## Al4B4N4AsP3 (space group P-6m2)
HSE06 results
remark: doubtful: it includes the strain energy of another functional's geometry
energy of mixing from AlBNAs and AlBNP in the P-6m2 structure: -3.030 meV/atom

## Al2B2N2AsP (space group Pmm2)
MACE-MPA-0+D3(BJ) (machine-learned potential) results
remark: doubtful: it relaxed to a cell whose proportions differ from the given one's by over 8%
energy of mixing from AlBNAs and AlBNP in the P-6m2 structure: 0.279 meV/atom

## Al4B4N4As3P (space group P-6m2)
HSE06 results
remark: doubtful: it includes the strain energy of another functional's geometry
energy of mixing from AlBNAs and AlBNP in the P-6m2 structure: -3.142 meV/atom